Task: estimate the ωB97M-V/SMD//B3LYP-D4 result for the intermediate in the aqueous cleavage of the Si-Cl bond of Si(SiH3)3-Cl (a cluster model of silicon after a halogen's etch) by water (helped by NH3) (3 further explicit waters, etchant at 1 mol/L, associative path; at this point: adduct).
Answer: Wiberg bond order (WBO) of the silicon–chlorine bond to the leaving group 0.31, IAO charge on the central Si atom 0.35 e, IAO charge on the leaving Cl -0.67 e and Wiberg bond order of the new Si–O bond 0.45

Q: What does ωB97M-V/SMD//B3LYP-D4 give for the second transition state in the aqueous cleavage of the Si-Cl bond of Si(OSiH3)2(OH)-Cl (a cluster model of SiO2 with leftover Cl) by F⁻ (3 further explicit waters, etchant at 1 mol/L, associative path; at this point: Si-Cl breaks)?
A: The Wiberg bond order (WBO) of the silicon–chlorine bond to the leaving group is 0.38, the IAO charge on the central Si atom is 1.86 e and the IAO charge on the leaving Cl is -0.69 e.

Task: estimate the ωB97M-V/SMD//B3LYP-D4 result for the intermediate in the aqueous cleavage of the Si-Cl bond of Si(SiH3)3-Cl (a cluster model of silicon after a halogen's etch) by water (3 further explicit waters, in pure water, associative path; at this point: adduct).
Answer: Wiberg bond order (WBO) of the silicon–chlorine bond to the leaving group 0.33, IAO charge on the central Si atom 0.34 e, IAO charge on the leaving Cl -0.66 e and Wiberg bond order of the new Si–O bond 0.43

Q: What does ωB97M-V/SMD//B3LYP-D4 give for the second transition state in the aqueous cleavage of the Si-Cl bond of Si(OSiH3)2(OH)-Cl (a cluster model of SiO2 with leftover Cl) by water (3 further explicit waters, in pure water, associative path; at this point: Si-Cl breaks and 2 H transfers)?
A: The Wiberg bond order (WBO) of the silicon–chlorine bond to the leaving group is 0.37, the IAO charge on the central Si atom is 1.84 e and the IAO charge on the leaving Cl is -0.63 e.

Q: What does ωB97M-V/SMD//B3LYP-D4 give for the second transition state in the aqueous cleavage of the Si-Cl bond of SiCl(OH)2-Cl by water (3 further explicit waters, in pure water, associative path; at this point: Si-Cl breaks and H transfer) (remark: a structure keeps a stray imaginary mode)?
A: The Wiberg bond order (WBO) of the silicon–chlorine bond to the leaving group is 0.32, the IAO charge on the central Si atom is 1.69 e and the IAO charge on the leaving Cl is -0.71 e.

Task: estimate the ωB97M-V/SMD//B3LYP-D4 result for the intermediate in the aqueous cleavage of the Si-Cl bond of SiCl2(OH)-Cl by OH⁻ (3 further explicit waters, etchant at 1 mol/L, associative path; at this point: adduct).
Answer: Wiberg bond order (WBO) of the silicon–chlorine bond to the leaving group 0.74, IAO charge on the central Si atom 1.39 e and IAO charge on the leaving Cl -0.42 e

Task: estimate the ωB97M-V/SMD//B3LYP-D4 result for the first transition state in the aqueous cleavage of the Si-Cl bond of Si(OH)3-Cl by water (3 further explicit waters, in pure water, associative path; at this point: Si-O forms).
Answer: Wiberg bond order (WBO) of the silicon–chlorine bond to the leaving group 0.71, IAO charge on the central Si atom 1.76 e, IAO charge on the leaving Cl -0.47 e and Wiberg index for the partially formed Si-O bond 0.23

Q: What does ωB97M-V/SMD//B3LYP-D4 give for the first transition state in the aqueous cleavage of the Si-Cl bond of SiCl2(OH)-Cl by F⁻ (3 further explicit waters, etchant at 1 mol/L, associative path; at this point: Si-F forms)?
A: The Wiberg bond order (WBO) of the silicon–chlorine bond to the leaving group is 0.80, the IAO charge on the central Si atom is 1.40 e, the IAO charge on the leaving Cl is -0.39 e and the Wiberg index for the partially formed Si-F bond is 0.14.

Q: What does ωB97M-V/SMD//B3LYP-D4 give for the first transition state in the aqueous cleavage of the Si-Cl bond of SiCl(OH)2-Cl by water (3 further explicit waters, in pure water, associative path; at this point: Si-O forms)?
A: The Wiberg bond order (WBO) of the silicon–chlorine bond to the leaving group is 0.73, the IAO charge on the central Si atom is 1.59 e, the IAO charge on the leaving Cl is -0.45 e and the Wiberg index for the partially formed Si-O bond is 0.23.

Q: What does ωB97M-V/SMD//B3LYP-D4 give for the intermediate in the aqueous cleavage of the Si-Cl bond of SiH2(SiH3)-Cl (a cluster model of silicon after a halogen's etch) by water (3 further explicit waters, in pure water, associative path; at this point: adduct)?
A: The Wiberg bond order (WBO) of the silicon–chlorine bond to the leaving group is 0.48, the IAO charge on the central Si atom is 0.70 e, the IAO charge on the leaving Cl is -0.62 e and the Wiberg bond order of the new Si–O bond is 0.38.

Q: What does ωB97M-V/SMD//B3LYP-D4 give for the intermediate in the aqueous cleavage of the Si-Cl bond of Si(SiH3)3-Cl (a cluster model of silicon after a halogen's etch) by HO2⁻ (keeping its O-O bond) (3 further explicit waters, etchant at 1 mol/L, associative path; at this point: adduct)?
A: The Wiberg bond order (WBO) of the silicon–chlorine bond to the leaving group is 0.35, the IAO charge on the central Si atom is 0.35 e, the IAO charge on the leaving Cl is -0.65 e and the Wiberg bond order of the new Si–O bond is 0.41.

Q: What does ωB97M-V/SMD//B3LYP-D4 give for the third transition state in the aqueous cleavage of the Si-Cl bond of SiCl2(OH)-Cl by acid hydrolysis with H3O⁺ (3 further explicit waters, etchant at 1 mol/L, associative path; at this point: Si-Cl breaks)?
A: The Wiberg bond order (WBO) of the silicon–chlorine bond to the leaving group is 0.34, the IAO charge on the central Si atom is 1.52 e and the IAO charge on the leaving Cl is -0.69 e.

Task: estimate the ωB97M-V/SMD//B3LYP-D4 result for the intermediate in the aqueous cleavage of the Si-Cl bond of Si(OH)3-Cl by F⁻ (3 further explicit waters, etchant at 1 mol/L, associative path; at this point: adduct).
Answer: Wiberg bond order (WBO) of the silicon–chlorine bond to the leaving group 0.45, IAO charge on the central Si atom 1.84 e, IAO charge on the leaving Cl -0.65 e and Wiberg bond order of the new Si–F bond 0.48

Task: estimate the ωB97M-V/SMD//B3LYP-D4 result for the second transition state in the aqueous cleavage of the Si-Cl bond of SiCl2(OH)-Cl by acid hydrolysis with H3O⁺ (3 further explicit waters, etchant at 1 mol/L, associative path; at this point: H transfer).
Answer: Wiberg bond order (WBO) of the silicon–chlorine bond to the leaving group 0.81, IAO charge on the central Si atom 1.44 e and IAO charge on the leaving Cl -0.38 e

Q: What does ωB97M-V/SMD//B3LYP-D4 give for the transition state in the aqueous cleavage of the Si-Cl bond of SiH(SiH3)2-Cl (a cluster model of silicon after a halogen's etch) by acid hydrolysis with H3O⁺ (3 further explicit waters, etchant at 1 mol/L, direct path with no adduct; at this point: Si-O forms and Si-Cl breaks)?
A: The Wiberg bond order (WBO) of the silicon–chlorine bond to the leaving group is 0.18, the IAO charge on the central Si atom is 0.52 e, the IAO charge on the leaving Cl is -0.69 e and the Wiberg index for the partially formed Si-O bond is 0.45.

Task: estimate the ωB97M-V/SMD//B3LYP-D4 result for the second transition state in the aqueous cleavage of the Si-Cl bond of SiH2(SiH3)-Cl (a cluster model of silicon after a halogen's etch) by water (3 further explicit waters, in pure water, associative path; at this point: Si-Cl breaks and 2 H transfers).
Answer: Wiberg bond order (WBO) of the silicon–chlorine bond to the leaving group 0.29, IAO charge on the central Si atom 0.74 e and IAO charge on the leaving Cl -0.69 e